Simulation summary

crystal, space group, case, method, theoretical Eg [eV]
La4AlN3, I4mm, -, r²SCAN, 0.0
Ba3HfO5, "I4/mcm, No. 140", -, HSE06, 4.2
TaCu3Po4, "P-43m, No. 215", -, HSE06, 1.4
ordered Hf0.5Zr0.5Ru2Si, "P4/mmm, No. 123", -, r²SCAN, 0.4
ordered Ge0.25Si0.75, "P-3m1, No. 164", -, r2SCAN+rVV10, 0.1
Ca4Al2Sb2Se3, "R-3m, No. 166", -, r2SCANh, 1.3
InGa3Se5, P1, start: r²SCAN, GW (G₀W₀@r2SCAN), 3.1
RhGaAl2, P63/mmc, -, r²SCAN, 0.0